Simulation summary

According to HSE06 on r²SCAN geometries, an O atom (bonded to 1 Ga and 2 Zn at 1.82 to 1.97 Å) in InGaZnO<sub>4</sub> in a low-density amorphous state at 5.24 g/cm³ (defect-free, melt-quenched sample 7) (remark: such values missed their lab check; a learned potential made the glass) has a ¹⁷O quadrupole coupling C_Q (eQV_zz/h) of 5.06 MHz.